With r2SCAN, against HSE06's band edges, we obtain for Nb on W's site in CsLaW2O8 [P4/nnc] a defect's donor level, below the conduction-band bottom of 4.46 eV, a defect's deepest level, from the nearer band edge of 1.59 eV, a defect's acceptor level, above the valence-band top of 1.59 eV, a defect's classical barrier to capture of 3.91 eV and a peak energy of the acceptor's emission of 3.78 eV.

With r2SCAN+rVV10, we obtain for Ga15NbSe40 [P1] (remark: the magnetic order is undecided) a largest atomic moment of 1.12 μB, a magnetisation of 0.02 T and a lead of parallel spins over the best other order of -1 meV per magnetic atom.

With hybrid DFT (HSE06), we obtain for PbNb2O6 [C2/c] a computed band gap of 4.07 eV.

With DFT (r2SCAN), we obtain for the (118) surface of W5Mo3 [P4/mmm] a surface energy of 3.49 J/m2.

Calculations on the (20-1) surface of ZnXe7I8F56 [C2/m] with r2SCAN+rVV10 yield a surface energy of 0.19 J/m2.

With DFT (r2SCAN), we obtain for the (411) surface of LaAl11 [I4_1/amd] a surface energy of 0.96 J/m2.

With DFT (r2SCAN), we obtain for the (102) surface of La2Cu(SeO3)4 [P21/c] an adsorption energy of whole H2 in r2SCAN of -0.11 eV.

Calculations on Ca4Te3S [P-43m] with r2SCAN+rVV10 yield a formation energy of -1.72 eV/atom.

With DFT (r2SCAN), we obtain for the (11-26) surface of ScAsO3 [R3c] a surface energy of 0.22 J/m2.

With DFT (r2SCAN), we obtain for TaZn2 [P63/mmc] a formation energy of -0.16 eV/atom.

With DFT (r2SCAN), we obtain for the (100) surface of AcAs [Fm-3m] an ionization potential of 3.69 eV.

Calculations on Fe8Zn [I4/mmm] with DFT (r2SCAN) yield a bulk modulus of 163 GPa.

With r2SCAN+rVV10, we obtain for Pb4SnTe5 [R-3m] a shear modulus of 28 GPa and a Young's modulus of 70 GPa.

With r2SCAN+rVV10, we obtain for a neutral vacancy on the selenium sublattice (V_Se) in Sc4Bi3Se [Cmmm] a change of the net moment by a vacancy of 0.00 μB.

With DFT (r2SCAN), we obtain for AgCuZnSnTe4 [I-4] (elements: metals) an energy of the cheapest swap of two unlike atoms of -0.03 eV.

Calculations on NbGaGe [Cmcm] with r2SCAN+rVV10 yield a bulk modulus of 149 GPa.